Calculated properties

Compound & Space group & System & experiment & Functional & Result \\
\hline
tetragonal BiInNi2 & P4mm, #99 & at 8 GPa & - & DFT-PBEsol & lattice parameter along the a axis 3.506 angstrom; c 5.279 angstrom; ρ 11.29 g/cm³; mean distance to the closest neighbouring atom 2.498 angstrom; minimum distance from Bi to its nearest neighbors 2.531 angstrom; longest Bi–neighbour distance in the first coordination sphere 2.748 angstrom \\
orthorhombic CoEr2Y & Pnma, #62 & - & - & DFT-PBE & lattice parameter along the a axis 6.920 angstrom; unit cell dimension b 9.337 angstrom; c 6.204 angstrom \\
orthorhombic Al4BiP2Sb & Pmm2, #25 & +1.2% uniaxial strain along [010] & - & DFT-PBEsol & lattice parameter along the a axis 4.132 angstrom; unit cell dimension b 8.366 angstrom; c 5.829 angstrom; ρ 4.126 g/cm³; mean distance to the closest neighbouring atom 2.488 angstrom; minimum distance from Bi to its nearest neighbors 2.670 angstrom \\
hexagonal GaInSSe & P-6m2, #187 & - & - & PBE+D3(BJ) & lattice parameter along the a axis 3.803 angstrom; c 16.16 angstrom; ρ 4.849 g/cm³; mean distance to the closest neighbouring atom 2.509 angstrom; minimum distance from S to its nearest neighbors 2.407 angstrom; longest S–neighbour distance in the first coordination sphere 2.407 angstrom \\
monoclinic N2SiZn & P21/c, #14 & -0.5% biaxial strain in the (001) plane & - & DFT-PBE & lattice parameter along the a axis 5.346 angstrom; unit cell dimension b 6.241 angstrom; c 5.327 angstrom; ρ 4.543 g/cm³; mean distance to the closest neighbouring atom 1.816 angstrom; minimum distance from Zn to its nearest neighbors 1.979 angstrom \\
rhombohedral BiFe2LaO6 & R32, #155 & - & - & DFT-PBEsol & lattice parameter along the a axis 5.461 angstrom; c 13.01 angstrom; ρ 8.239 g/cm³; mean distance to the closest neighbouring atom 2.031 angstrom; minimum distance from O to its nearest neighbors 1.932 angstrom; longest O–neighbour distance in the first coordination sphere 1.952 angstrom \\
orthorhombic GaLiSe2 & Fdd2, #43 & - & GaLiSe2 (Pna21): density = 4.24 g/cm³ (single crystal, calculated from X-ray cell) & DFT-PBE & lattice parameter along the a axis 8.385 angstrom; unit cell dimension b 8.387 angstrom; c 11.01 angstrom; ρ 4.025 g/cm³; mean distance to the closest neighbouring atom 2.480 angstrom \\
rhombohedral PbSnTe2 & R-3m, #166 & - & - & DFT-PBEsol & lattice parameter along the a axis 4.500 angstrom; c 22.08 angstrom; ρ 7.476 g/cm³; mean distance to the closest neighbouring atom 3.167 angstrom \\